First-principles data

Q: What does PBEsol on HSE06 geometries give for the scandium-chlorine pair (ScZr–ClO) in monoclinic zirconia (charge -1, spin 1/2, on the O site with 3 Zr at a mean 2.09 Å, about C1 symmetry, nucleus: Zr with 7 O at 2.03 to 2.30 Å, 4.0 Å from the atom with the most spin) (remark: hardly checked against measurements for such a metal; much of the isotropic part may be the PAW potential's error; the isotropic part is numerically unsure by about 3 MHz; the orbital term is left out, and may be large; the isotropic part lacks core polarization)?
A: The isotropic hyperfine parameter a for zirconium-91 is 5.06 MHz.

Task: estimate the DD-PBE0 on HSE06 geometries result for Ca on Y's site next to Zr on Y's site in cubic Y2O3 in Ia-3 (charge +1, spin 1/2, on the Y site with 6 O at a mean 2.28 Å and the Y site with 6 O at a mean 2.28 Å, about C1 symmetry, nucleus: Zr with 6 O at 2.07 to 2.22 Å, part of the defect, 5.59 Å from the atom with the most spin) (remark: the isotropic part is numerically unsure by about 3 MHz; the isotropic part lacks core polarization).
Answer: isotropic hyperfine parameter a for zirconium-91 0.11 MHz

Q: What does PBEsol on HSE06 geometries give for the zirconium-oxygen pair (ZrAl–ON) in w-aluminum nitride (charge -1, spin 1/2, about Cs symmetry, nucleus: Zr with 1 O at 2.11 Å and 4 N at 2.11 to 2.80 Å, part of the defect and with the most spin) (remark: hardly checked against measurements for such a metal; much of the isotropic part may be the PAW potential's error; the isotropic part is numerically unsure by about 3 MHz; the orbital term is left out, and may be large; the isotropic part lacks core polarization)?
A: The isotropic hyperfine parameter a for zirconium-91 is 26.7 MHz.

Q: What does DD-PBE0 on HSE06 geometries give for the tungsten-silicon pair (WHf–SiHf) in ordered Hf0.5Zr0.5O2 in #7 (polar orthorhombic phase, Hf and Zr in alternate (001) planes, charge 0, spin 1, about C1 symmetry, nucleus: Zr with 7 O at 2.06 to 2.26 Å, 3.35 Å from the atom with the most spin) (remark: hardly checked against measurements for such a metal; the isotropic part is numerically unsure by about 3 MHz; the isotropic part lacks core polarization)?
A: The isotropic hyperfine parameter a for zirconium-91 is -8.83 MHz.